DFT results

Q: What does LAK ΔSCF on r2SCAN geometries give for a Zn atom (neighbours O at 1.96, 1.96 and 2.15 Å; H at 1.73 Å; nearest metal Zn at 2.63 Å; 1.73 Å from the defect) at an O vacancy holding one H (charge +1; as H on metal; the missing O was bonded to 2 In and 1 Ga; nearest metals Ga at 1.9 Å, In at 2.4 Å, In at 2.9 Å, Zn at 3.3 Å and Zn at 4.0 Å) in InGaZnO<sub>4</sub> (amorphous, low density, 4.75 g/cm³) (remark: not checked against measurements; a learned potential made the glass; without the cell's charged background, about 0.2 eV higher per unit of positive charge)?
A: The core-level Zn 2p binding-energy shift (relative to its element's mean in the defect-free film) is 0.61 eV.